r2SCAN+U+rVV10 gives CoMn3O8 (R-3m) a vibrational free energy F_vib at T = 50 K of 83 meV per atom, a vibrational free energy F_vib at T = 100 K of 82 meV per atom, a vibrational free energy F_vib at T = 200 K of 77 meV per atom, a vibrational free energy F_vib at T = 298 K of 67 meV per atom, a vibrational free energy F_vib at T = 600 K of 2 meV per atom and a vibrational free energy F_vib at T = 1000 K of -138 meV per atom.
r²SCAN predicts that ZnH4C4O4 (C2) has a highest linear electro-optical (Pockels) coefficient of 2.67 pm/V, a largest product of the cubed refractive index and the Pockels coefficient of 9.84 pm/V and a maximum n³r/ε with ε along the applied field of 2.42 pm/V.